DFT results

## Fe<sub>3</sub>Ni<sub>5</sub>Pt<sub>8</sub> in Amm2
DFT-PBEsol results
electronic density of states near the Fermi level (within about 0.4 eV): 1.188 states/eV per atom
spin polarization near the Fermi level: -34.28 %
highest spin moment of any atom: 2.981 Bohr magnetons

## MoSeTe, isolated sheet
MS2 results
E<sub>vac</sub> − E<sub>F</sub>: 4.8 eV

## PbLaAlO4 in I4mm
SevenNet-l3i5 (machine-learned potential) results
average volume per atom: 13 Å³ per atom

## InGa4AlN6 in P3m1
GFN1-xTB (tight binding) results
compression modulus: 95 GPa